| crystal | symmetry | method | result |
|---|---|---|---|
| orthorhombic Y3Ge5 | Fdd2, No. 43 | r²SCAN | mean Bader basin volume (Y) 16.2 Å³; mean Bader basin volume (Ge) 24.7 Å³ |
| orthorhombic Pt3Zn5 | Cmmm, No. 65 | r²SCAN | interband ε2 (3 eV) 12; interband ε2 (5 eV) 8.5 |